| crystal | case | theory | remark | result |
|---|---|---|---|---|
| diamond cubic silicon | N–As defect pair (N_i–As_Si), charge 0, Cs symmetry, local vibrational mode: the 2nd highest of 3 | PBEsol at r2SCAN's lattice | - | harmonic wavenumber (64-site cell, one k-point) 659 cm-1 |
| alpha-quartz silica | B–B defect pair (B_Si–B_Si), charge -1, C1 symmetry, local vibrational mode: the 3rd highest of 3, shared by the defect's B and B, in a phonon gap | r²SCAN | its lab check passed, but had no case like this; may lie within the host's longitudinal optical band | harmonic wavenumber 884 cm-1; harmonic wavenumber (¹⁰B in place of ¹¹B at both of the defect's B) 905 cm-1 |